Calculated properties

At the r2SCAN+rVV10 with PBEsol's Born charges and ε∞ level, perovskite BaTiO$_{3}$ with 4 Ba replaced by Bi and 4 Ti by Sc in a supercell of 8 formula units (single SQS cell, no applied stress, space group Cc, pseudocubic a ≤ b ≤ c, one domain, 0 K, clamped lattice) (remark: this method missed its lab check; the cell is polar, so this may be a frozen ferroelectric's response) shows a lowest principal static permittivity of 19.5, a middle principal static permittivity of 45.5 and a highest principal static permittivity of 54.3.
At the DFT-PBEsol level, (In, Nb) co-doped SrHfO$_{3}$ perovskite (1 In and 1 Nb on Hf sites per 8 f.u.) (lowest-energy ordering found, stress-free, P-1 symmetry, pseudocubic a ≤ b ≤ c, single-domain clamped crystal at 0 K) (remark: the same calculation in r2SCAN+rVV10 missed its lab check) shows a lowest principal static permittivity of 28.3, a middle principal static permittivity of 37.7 and a highest principal static permittivity of 39.5.
According to DFT (LDA), a (111) superlattice of perovskite CaTiO3 and CaHfO3 (3 and 1 cation planes in turn, stress-free, space group P21/c, pseudocubic axes a ≤ b ≤ c, single domain at 0 K and fixed strain) (remark: the same calculation in r2SCAN+rVV10 missed its lab check; r2SCAN+rVV10 overestimates undoped CaTiO3's permittivity) has a lowest principal static permittivity of 76.8, a middle principal static permittivity of 89.3 and a highest principal static permittivity of 92.1.
At the r2SCAN+rVV10 with PBEsol's Born charges and ε∞ level, perovskite BaTiO$_{3}$ with 4 Ba replaced by Na and 4 Ti by Ta in a supercell of 8 formula units (single SQS cell, no applied stress, space group Cc, pseudocubic a ≤ b ≤ c, one domain, 0 K, clamped lattice) (remark: this method missed its lab check; a very soft mode makes the permittivity uncertain along one axis; the cell is polar, so this may be a frozen ferroelectric's response; its force constants are noisier than usual) shows a lowest principal static permittivity of 102, a middle principal static permittivity of 164 and a highest principal static permittivity of 232.